DFT results

When Tb3CoGaS7 (P63) is calculated with r2SCAN, the formation energy is -1.75 eV per atom.
When Cu8Ge3 (C2/m) is calculated with r2SCAN, the formation energy is 0.06 eV per atom.
When Cu2FeSbO6 (P1) is calculated with r2SCAN+U, the formation energy is -1.27 eV per atom.
When Ti12RhAl3 (P4/mmm) is calculated with r2SCAN, the formation energy is -0.27 eV per atom.